Within HISS, a 2D sheet of rhombohedral La$_{2}$GeI$_{2}$ [R$\bar{3}$m, no. 166] (3 layers) is found to have an EA of 4.47 eV.

The (100) surface of SrZnOTe [Cmc21] (6.4 Å film) was studied in HISS, where its EA equals 2.12 eV.

Within r²SCAN+D3(BJ), a sheet of CaPS3 [C2/m] (2 layers) is found to have an EA of 4.18 eV.

Within rVV10, a 2D sheet of trigonal Nb$_{3}$TeCl$_{7}$ [P$\bar{3}$m1, no. 164] (1 layer) (remark: doubtful) is found to have an EA of 4.79 eV.

Within DFT (PBEsol), the (11$\bar{2}$0) surface of hexagonal La$_{2}$LuScO$_{6}$ [P$\bar{6}$m2, no. 187] (7.5 Å film) is found to have an EA of 1.69 eV.

Within GAM, the (1 0 0) surface of triclinic CsHIF$_{7}$ [P$\bar{1}$, no. 2] (10.2 Å film) is found to have an EA of 2.94 eV.

Within r2SCAN meta-GGA, a neutral Te-site vacancy (V$_\text{Te}$) (site 3 of 9) in a sheet of Sc$_{2}$Bi$_{2}$Sb$_{2}$Te$_{9}$ (30-atom cell) (remark: doubtful) is found to have an EA of 4.64 eV.

The (11-20) surface of LaPdAs [P63/mmc] (4.4 Å film) was studied in HSE06 hybrid DFT (remark: doubtful: this k-mesh is coarse for a metal), where its EA equals 3.06 eV.

The (0 1 0) surface of monoclinic K$_{2}$S$_{2}$O$_{5}$ [P2$_{1}$/m, no. 11] (6.1 Å film) was studied in r2SCAN meta-GGA, where its EA equals 1.97 eV.

Within DFT (PBEsol), the (1 0 0) surface of tetragonal yttrium orthotantalate [I4$_{1}$md, no. 109] (10.4 Å film) is found to have an EA of 3.89 eV.

Within HSE06 hybrid DFT, an I-for-Br substitution (I$_\text{Br}$) in a sheet of At$_{2}$Br (1 in 12) (remark: doubtful: it relaxed to a cell whose proportions differ from the given one's by over 8%) is found to have an EA of 4.41 eV.

Within LAK, the (0 0 1) surface of cubic tin(IV) oxide [Fd$\bar{3}$m, no. 227] (11.2 Å film) is found to have an EA of 4.88 eV. In experiments on SnO2 (P42/mnm), the electron affinity is 4.8 eV.

Within r2SCAN meta-GGA, a Ta-for-Re substitution (Ta$_\text{Re}$) in a sheet of ZrReS$_{4}$ (1 in 6) is found to have an EA of 5.76 eV.

Within HSE06 hybrid DFT, the (1 0 0) surface of orthorhombic barium trisulfide [Aea2, no. 41] (13.7 Å film) is found to have an EA of 2.68 eV.

A 2D sheet of monoclinic W$_{2}$MoS$_{4}$Te$_{2}$ [Cm, no. 8] (2 layers) was studied in DFT-LDA (remark: doubtful), where its EA equals 3.56 eV.

Within AM05, the (1 0 0) surface of tetragonal AlTiTaO$_{6}$ [P4$_{2}$nm, no. 102] (4.6 Å film) is found to have an EA of 4.47 eV.

Within WC, the (11-20) surface of SnGeSeTe [R3m] (4.2 Å film) is found to have an EA of 3.88 eV.

Within HSE06+D3(BJ), a 2D sheet of orthorhombic AgPbI$_{3}$ [Cmc2$_{1}$, no. 36] (2 layers) is found to have an EA of 3.59 eV.

The (1 0 1) surface of tetragonal Rb$_{2}$PoCl$_{6}$ [I4/m, no. 87] (17.9 Å film) was studied in r2SCAN meta-GGA, where its EA equals 3.29 eV.

The (100) surface of Ca2GeP2 [Cmc21] (7.6 Å film) was studied in PBEsol+D3(BJ), where its EA equals 2.65 eV.

Within DFT (PBEsol), the (11$\bar{2}$0) surface of rhombohedral KRhSe$_{2}$ [R3m, no. 160] (5.7 Å film) is found to have an EA of 3.36 eV.

The (10-10) surface of SrMgSe2 [R-3m] (9.5 Å film) was studied in DFT-LDA (remark: doubtful: the cells may differ in a second way, such as a distortion that only some of them made, so their differences needn't come from the stated change), where its EA equals 3.76 eV.

The (1 1 0) surface of orthorhombic SnGe$_{2}$ [Cmcm, no. 63] (8.2 Å film, hydrogen-capped) was studied in r2SCAN meta-GGA, where its EA equals 3.51 eV.

The (010) surface of K2Li2HfSe4 [C2/m] (8.0 Å film) was studied in HSE06 hybrid DFT, where its EA equals 2.35 eV.

Within WC, the (11$\bar{2}$0) surface of rhombohedral ordered Mg$_{0.25}$Cd$_{0.25}$Hg$_{0.5}$Te [R3m, no. 160] (4.6 Å film) is found to have an EA of 3.22 eV.

A 2D sheet of orthorhombic SrO$_{4}$Cl$_{2}$ [Ccce, no. 68] (2 layers) was studied in r²SCAN+D3(BJ), where its EA equals 1.87 eV.

A sheet of BiIn2SbTe6 was studied in HSE06 hybrid DFT (remark: doubtful), where its EA equals 4.60 eV.

The (11$\bar{2}$0) surface of rhombohedral ordered In$_{0.2}$Ga$_{0.8}$P$_{0.4}$Sb$_{0.6}$ [R3m, no. 160] (6.3 Å film) was studied in DFT (PBEsol), where its EA equals 4.74 eV.

A 2D sheet of ordered In$_{0.25}$Ga$_{0.75}$Se$_{0.75}$S$_{0.25}$ was studied in DFT (PBEsol), where its EA equals 4.07 eV.

Within DFT (PBEsol), the (0 1 0) surface of monoclinic CdHg$_{2}$Te$_{3}$ [Cc, no. 9] (20.7 Å film) is found to have an EA of 4.60 eV.

Within r²SCAN+D3(BJ)-ATM, the (0 1 0) surface of orthorhombic ordered Sc$_{0.4}$In$_{0.2}$Al$_{0.4}$N [Imm2, no. 44] (4.4 Å film) is found to have an EA of 2.15 eV.

Within DFT (PBEsol), the (0 1 0) surface of monoclinic GaAlBAs$_{3}$ [Cm, no. 8] (3.8 Å film) is found to have an EA of 3.77 eV.